DFT results

| Compound | Space group | System | Theory | Remark | Surface energy per unit area [J m⁻²] | experiment |
|---|---|---|---|---|---|---|
| hieratite (K2SiF6) | - | (1 1 0) face, 11.4 Å film | r²SCAN+D4 | doubtful: it includes the strain energy of another functional's geometry | 0.28 | - |
| CaCl2 (1 1 1) | #225 | 7.6 Å film | PW91 | doubtful: it includes the strain energy of another functional's geometry | 0.14 | - |
| LaIr2Si2 (1 0 0) | #129 | 8.4 Å film | PBEsol | - | 1.72 | - |
| ordered Zr0.5Ti0.5N (11-20) | #187 | 6.1 Å film | PBEsol | - | 2.72 | - |
| PbS (10-10) | #186 | 14.2 Å film | PW91 | doubtful: it includes the strain energy of another functional's geometry | 0.29 | - |
| La3Sc (1 0 0) | #44 | 3.6 Å film | AM05 | doubtful: it includes the strain energy of another functional's geometry | 1.12 | - |
| CaBe2As2 | P-3m1 | (11-20) surface, 9.5 Å film | optB86b-vdW | doubtful: it includes the strain energy of another functional's geometry | 0.88 | - |
| LiFeSSe (11-20) | #156 | 5.3 Å film | LDA | doubtful | 0.40 | - |
| Fe3Co | Cmmm | (010) surface, 8.1 Å film | LDA | doubtful: it includes the strain energy of another functional's geometry | 2.91 | - |
| AgGaSeTe (11-20) | #156 | 9.6 Å film | PET-OMat-S (machine-learned potential) | - | -0.37 | - |
| HfTi2N3 | P-3m1 | (10-10) surface, 10.6 Å film | LDA | doubtful: it includes the strain energy of another functional's geometry | 3.29 | - |
| Li3Al2GaO6 (0 1 0) | #12 | 4.3 Å film | PET-OMat-S (machine-learned potential) | - | 2.01 | - |
| Sr2F3Cl (11-20) | #160 | 6.3 Å film | PBE+D3(BJ) | doubtful: it includes the strain energy of another functional's geometry | 0.59 | - |
| B1 ZnO (0 0 1) | - | 19.2 Å film | vdW-DF-cx | - | 1.19 | - |
| ordered In0.4Ga0.4Al0.2P (11-20) | #160 | 4.0 Å film | PBEsol | - | 0.62 | - |
| Cu | Fm-3m | (111) surface, 10.3 Å film | LDA | doubtful: it includes the strain energy of another functional's geometry | 1.82 | Cu (Fm-3m): mean surface energy = 1.7 J/m² (approximate, solid-vapour) |
| YSc4N5 (1 1 0) | #87 | 20.4 Å film | PBEsol | - | 1.97 | - |
| W2MoGe2Si4 (0 1 0) | #44 | 14.7 Å film | PET-OMAD-S (machine-learned potential) | - | 2.37 | - |
| alpha-Ga (0 1 0) | - | 19.1 Å film | MACE-MPA-0 (machine-learned potential) | - | 0.60 | Ga (Cmce): mean surface energy = 0.77 J/m² (293 K) |
| MoN | I4/mmm | (101) surface, 11.0 Å film | LDA | doubtful: it includes the strain energy of another functional's geometry | 2.34 | - |
| CaZrSb2 (11-20) | #166 | 4.2 Å film | PBE | - | 0.65 | - |
| TlGaPAs (11-20) | #160 | 8.3 Å film | PBEsol | - | 0.52 | - |
| hexagonal Laves phase ZrOs2 (10-10) | - | 4.5 Å film | MACE-MPA-0 (machine-learned potential) | - | 2.51 | - |
| Re2C (10-10) | #194 | 7.4 Å film | PBE | - | 3.52 | - |